Relaxed structures from a DFT study of a CuInP2S6-type monolayer of CuBiP2S6

They can include metastable forms, forms that only their symmetry keeps from distorting, and reference structures, such as a clean host or a free molecule. Many lattices were held, and may come from another functional.

A free-standing sheet (1 Bi, 1 Cu, 2 P and 6 S atoms), relaxed in r2SCAN+rVV10 with the lattice free:
10
Lattice="5.3834 -3.1081 0 5.3834 3.1081 0 0 0 18" pbc="T T F"
S 5.189 -1.162 7.34
S 1.783 -0.805 7.34
S 3.795 1.967 7.34
P 0 0 7.88
Cu 3.589 0 9
Bi 7.178 0 9
P 0 0 10.12
S 3.795 -1.967 10.66
S 1.783 0.805 10.66
S 5.189 1.162 10.66

A free-standing sheet (2 Bi, 2 Cu, 4 P and 12 S atoms), relaxed in r2SCAN+rVV10:
20
Lattice="5.4127 -3.125 0 10.8255 6.2501 0 0 0 18" pbc="T T F"
S 5.553 -1.176 7.107
S 9.26 5.227 7.055
S 12.563 5.236 7.056
S 10.543 1.926 7.447
S 3.709 2.117 7.437
S 7.138 2.333 7.521
Cu 3.683 -0.087 7.604
P 10.862 6.226 7.704
P 10.801 0.026 8.043
Bi 12.684 3.061 8.834
Bi 7.134 0.016 9.166
P 0.035 -0.008 9.957
P 10.786 0.019 10.295
Cu 8.909 3.146 10.396
S 3.864 -2.027 10.479
S 1.809 0.718 10.553
S 10.804 4.271 10.563
S 9.079 0.997 10.944
S 12.443 1.096 10.893
S 5.309 1.258 10.945

A free-standing sheet (2 Bi, 2 Cu, 4 P and 12 S atoms), relaxed in r2SCAN+rVV10:
20
Lattice="5.4127 -3.125 0 10.8255 6.2501 0 0 0 18" pbc="T T F"
S 5.187 -1.199 7.275
S 1.781 -0.768 7.275
S 10.6 1.926 7.275
S 3.857 1.966 7.275
S 7.194 2.357 7.275
S 9.27 5.091 7.275
P 0 0 7.827
P 5.413 3.125 7.827
Bi 7.217 0 8.722
Bi 12.63 3.125 8.722
P 0 0 10.082
P 5.413 3.125 10.082
Cu 3.608 0 10.355
Cu 9.021 3.125 10.355
S 7.074 -2.107 10.725
S 9.113 0.93 10.725
S 12.487 1.018 10.725
S 5.464 1.177 10.725
S 14.526 4.055 10.725
S 10.877 4.302 10.725

A free-standing sheet (1 Bi, 1 Cu, 2 P and 6 S atoms), relaxed in r2SCAN with the lattice free:
10
Lattice="5.445 -3.1437 0 5.445 3.1437 0 0 0 18" pbc="T T F"
S 5.253 -1.216 7.299
S 1.766 -0.798 7.299
S 3.871 2.014 7.299
P 0 0 7.86
Bi 7.26 0 8.762
P 0 0 10.118
Cu 3.63 0 10.414
S 7.114 -2.135 10.757
S 9.182 0.941 10.757
S 5.484 1.194 10.757

A free-standing sheet (1 Bi, 1 Cu, 2 P and 6 S atoms), relaxed in r2SCAN:
10
Lattice="5.445 -3.1437 0 5.445 3.1437 0 0 0 18" pbc="T T F"
S 5.259 -1.191 7.351
S 1.784 -0.815 7.351
S 3.847 2.006 7.351
P 0 0 7.883
Cu 3.63 0 9
Bi 7.26 0 9
P 0 0 10.117
S 3.847 -2.006 10.649
S 1.784 0.815 10.649
S 5.259 1.191 10.649

A free-standing sheet (1 Bi, 1 Cu, 2 P and 6 S atoms), relaxed in r2SCAN:
10
Lattice="5.445 -3.1437 0 5.445 3.1437 0 0 0 18" pbc="T T F"
S 5.253 -1.215 7.275
S 1.765 -0.798 7.274
S 3.871 2.014 7.275
P 0 0 7.836
Bi 7.26 0 8.739
P 0 0 10.094
Cu 3.631 0 10.384
S 7.115 -2.136 10.732
S 9.183 0.942 10.733
S 5.483 1.194 10.733

A free-standing sheet (1 Bi, 1 Cu, 2 P and 6 S atoms), relaxed in r2SCAN with the lattice free:
10
Lattice="5.4106 -3.1238 0 5.4106 3.1238 0 0 0 18" pbc="T T F"
S 5.221 -1.176 7.343
S 1.782 -0.81 7.343
S 3.818 1.986 7.343
P 0 0 7.881
Cu 3.607 0 9
Bi 7.214 0 9
P 0 0 10.119
S 3.818 -1.986 10.657
S 1.782 0.81 10.657
S 5.221 1.176 10.657

A free-standing sheet (1 Bi, 1 Cu, 2 P and 6 S atoms), relaxed in r2SCAN:
10
Lattice="5.445 -3.1437 0 5.445 3.1437 0 0 0 18" pbc="T T F"
S 5.217 -1.262 7.258
S 1.669 -0.882 7.283
S 3.764 1.92 7.439
P 5.388 3.091 7.881
Cu 4.259 0 9
Bi 7.223 0 9
P 5.388 -3.091 10.119
S 3.764 -1.92 10.561
S 1.669 0.882 10.717
S 5.217 1.262 10.742

A free-standing sheet (1 Bi, 1 Cu, 2 P and 6 S atoms), relaxed in r2SCAN:
10
Lattice="5.445 -3.1437 0 5.445 3.1437 0 0 0 18" pbc="T T F"
S 5.348 -1.231 7.295
S 1.825 -0.861 7.324
S 3.891 1.982 7.376
P 0.04 -0.012 7.881
Cu 3.202 0 9
Bi 7.259 0 9
P 0.04 0.012 10.119
S 3.891 -1.982 10.624
S 1.825 0.861 10.676
S 5.348 1.231 10.705

A free-standing sheet (1 Bi, 1 Cu, 2 P and 6 S atoms), relaxed in r2SCAN while held at one point of the path of reversal:
10
Lattice="5.445 -3.1437 0 5.445 3.1437 0 0 0 18" pbc="T T F"
S 5.217 -1.262 7.274
S 1.67 -0.882 7.299
S 3.764 1.919 7.455
P 5.388 3.091 7.897
Cu 4.26 -0.002 9.016
Bi 7.223 0 9.015
P 5.388 -3.091 10.134
S 3.764 -1.919 10.576
S 1.669 0.882 10.733
S 5.217 1.262 10.757

A free-standing sheet (2 Bi, 2 Cu, 4 P and 12 S atoms), relaxed in r2SCAN:
20
Lattice="5.445 -3.1437 0 10.89 6.2874 0 0 0 18" pbc="T T F"
S 5.559 -1.17 7.148
S 1.722 -0.989 7.068
S 9.312 5.282 7.072
S 10.644 1.914 7.416
S 3.728 2.144 7.416
S 7.153 2.299 7.474
Cu 3.68 -0.063 7.567
P 0.02 -0.008 7.732
P 10.872 0.012 8.013
Bi 12.755 3.093 8.835
Bi 7.192 0.018 9.165
P 0.019 -0.009 9.987
P 10.873 0.014 10.268
Cu 8.996 3.156 10.433
S 3.86 -2.087 10.526
S 1.78 0.744 10.584
S 10.883 4.3 10.584
S 9.173 0.997 10.932
S 12.542 1.086 10.852
S 5.363 1.274 10.928

A free-standing sheet (2 Bi, 2 Cu, 4 P and 12 S atoms), relaxed in r2SCAN:
20
Lattice="5.445 -3.1437 0 10.89 6.2874 0 0 0 18" pbc="T T F"
S 5.253 -1.216 7.271
S 1.766 -0.798 7.271
S 10.698 1.928 7.271
S 3.871 2.014 7.271
S 7.211 2.346 7.271
S 9.316 5.157 7.271
P 0 0 7.832
P 5.445 3.144 7.832
Bi 7.26 0 8.734
Bi 12.705 3.144 8.734
P 0 0 10.09
P 5.445 3.144 10.09
Cu 3.63 0 10.385
Cu 9.075 3.144 10.385
S 7.115 -2.135 10.729
S 9.182 0.942 10.729
S 12.56 1.008 10.729
S 5.483 1.194 10.729
S 14.627 4.085 10.729
S 10.928 4.337 10.729

A free-standing sheet (1 Bi, 1 Cu, 2 P and 6 S atoms), relaxed in PBEsol with the lattice free:
10
Lattice="5.3489 -3.0882 0 5.3489 3.0882 0 0 0 18" pbc="T T F"
S 5.129 -1.132 7.352
S 1.805 -0.787 7.352
S 3.765 1.919 7.352
P 0 0 7.88
Cu 3.566 0 9
Bi 7.132 0 9
P 0 0 10.12
S 3.765 -1.919 10.648
S 1.805 0.787 10.648
S 5.129 1.132 10.648

A free-standing sheet (2 Bi, 2 Cu, 4 P and 12 S atoms), relaxed in PBEsol:
20
Lattice="5.3719 -3.1015 0 10.7438 6.2029 0 0 0 18" pbc="T T F"
S 5.572 -1.164 7.046
S 12.517 5.148 7.018
S 9.2 5.173 6.997
S 10.406 1.928 7.481
S 3.676 2.062 7.494
Cu 3.699 -0.135 7.611
P 0.071 -0.038 7.649
S 7.139 2.372 7.636
P 10.706 0.035 8.101
Bi 12.601 3.009 8.805
Bi 7.049 0.011 9.195
P 0.049 -0.016 9.899
S 3.857 -1.936 10.364
P 10.675 0.042 10.351
Cu 8.778 3.136 10.389
S 1.839 0.671 10.519
S 10.692 4.215 10.506
S 8.943 1.008 10.982
S 12.321 1.142 10.954
S 5.252 1.25 11.003

A free-standing sheet (2 Bi, 2 Cu, 4 P and 12 S atoms), relaxed in PBEsol:
20
Lattice="5.3719 -3.1015 0 10.7438 6.2029 0 0 0 18" pbc="T T F"
S 5.092 -1.17 7.285
S 1.813 -0.724 7.285
S 3.839 1.893 7.285
S 10.464 1.932 7.285
S 7.185 2.378 7.285
S 9.211 4.995 7.285
P 0 0 7.815
P 5.372 3.101 7.815
Bi 7.163 0 8.699
Bi 12.534 3.101 8.699
P 0 0 10.067
P 5.372 3.101 10.067
Cu 3.581 0 10.349
Cu 8.953 3.101 10.349
S 7.032 -2.064 10.715
S 9.015 0.918 10.715
S 12.404 1.038 10.715
S 5.441 1.145 10.715
S 14.387 4.02 10.715
S 10.813 4.247 10.715

A free-standing sheet (1 Bi, 1 Cu, 2 P and 6 S atoms), relaxed in LDA with the lattice free:
10
Lattice="5.3002 -3.0601 0 5.3002 3.0601 0 0 0 18" pbc="T T F"
S 5.065 -1.11 7.365
S 1.807 -0.771 7.365
S 3.729 1.881 7.365
P 0 0 7.883
Cu 3.533 0 9
Bi 7.067 0 9
P 0 0 10.117
S 3.729 -1.881 10.635
S 1.807 0.771 10.635
S 5.065 1.11 10.635

A free-standing sheet (2 Bi, 2 Cu, 4 P and 12 S atoms), relaxed in LDA:
20
Lattice="5.312 -3.0669 0 10.624 6.1338 0 0 0 18" pbc="T T F"
S 5.637 -1.159 6.912
S 9.156 5.139 6.866
S 1.895 -1.062 7.028
P 0.165 -0.034 7.503
S 10.278 1.815 7.455
S 3.766 1.83 7.741
S 7.238 2.449 7.944
Cu 3.857 -0.389 8.075
P 10.617 0.005 8.27
Bi 12.438 2.921 8.729
Bi 6.935 -0.035 9.271
P 0.008 -0.004 9.73
Cu 8.359 3.146 9.926
S 3.813 -1.708 10.056
S 10.326 4.176 10.259
P 10.512 0.126 10.497
S 1.745 0.608 10.545
S 8.757 1.11 10.972
S 12.114 1.235 11.088
S 5.185 1.298 11.133

A free-standing sheet (2 Bi, 2 Cu, 4 P and 12 S atoms), relaxed in LDA:
20
Lattice="5.312 -3.0669 0 10.624 6.1338 0 0 0 18" pbc="T T F"
S 4.984 -1.145 7.303
S 1.829 -0.677 7.303
S 3.812 1.822 7.303
S 10.296 1.922 7.303
S 7.141 2.39 7.303
S 9.124 4.888 7.303
P 0 0 7.813
P 5.312 3.067 7.813
Bi 7.083 0 8.672
Bi 12.395 3.067 8.672
P 0 0 10.056
P 5.312 3.067 10.056
Cu 3.541 0 10.35
Cu 8.853 3.067 10.35
S 6.96 -2.021 10.697
S 8.894 0.904 10.697
S 12.272 1.046 10.697
S 5.394 1.117 10.697
S 14.206 3.971 10.697
S 10.706 4.184 10.697

A free-standing sheet (2 Bi, 2 Cu, 4 P and 12 S atoms), loosely relaxed in r2SCAN+rVV10:
20
Lattice="10.8255 -6.2501 0 5.4127 3.125 0 0 0 18" pbc="T T F"
S 5.278 -1.187 7.072
S 12.42 -1.023 7.115
S 9.057 -0.931 7.063
S 10.783 -4.209 7.42
S 1.783 -0.66 7.448
S 3.834 2.096 7.506
Cu 8.893 -3.081 7.595
P 5.347 -3.076 7.717
P 10.833 -6.179 8.033
Bi 7.109 0.046 8.844
Bi 12.657 -3.002 9.157
P 5.361 -3.088 9.969
P 10.828 -6.16 10.285
Cu 3.648 0.142 10.405
S 7.106 -2.264 10.496
S 3.68 -2.06 10.581
S 10.52 -1.866 10.555
S 9.228 -5.156 10.929
S 12.529 -5.176 10.94
S 5.514 1.24 10.886

A free-standing sheet (2 Bi, 2 Cu, 4 P and 12 S atoms), loosely relaxed in r2SCAN+rVV10:
20
Lattice="10.8255 -6.2501 0 5.4127 3.125 0 0 0 18" pbc="T T F"
S 10.744 -4.477 6.86
S 6.941 1.899 6.975
S 3.579 2.023 7.038
S 7.092 -3.764 7.403
P 5.33 3.014 7.53
S 5.11 -1.149 7.73
S 9.25 -1.291 7.866
Cu 3.134 -0.042 8.116
P 10.788 0.007 8.233
Bi 12.516 -3.085 8.707
Bi 7.215 0.104 9.294
P 10.814 -6.229 9.767
Cu 9.27 -2.75 9.883
S 1.883 0.705 10.133
S 9.242 -5.014 10.271
P 5.526 -3.123 10.47
S 5.102 1.337 10.598
S 7.259 -2.103 10.962
S 11.097 -1.951 11.026
S 3.894 -2.181 11.14
